Calculated properties

1. heavily Tl-doped 4H-SiC (P6_3mc) with 2.78% substitution on the C sublattice (1.3×10²¹ cm⁻³), periodic array of neutral dopants, site beside 4 Si (hexagonal), at the undoped r2SCAN lattice, a competing form, moved to the site beside 4 Si (quasi-cubic), site symmetry 3m: r2SCAN meta-GGA (remark: not checked against measurements) energy relative to the preferred configuration with 3m site symmetry 0.14 eV, mean Tl nearest-neighbour bond length 2.282 angstrom, shortest bond length around Tl 2.258 angstrom, longest bond length around Tl 2.290 angstrom, off-site displacement of the thallium atom 0.08 angstrom, net magnetisation per impurity atom 0.65 μ_B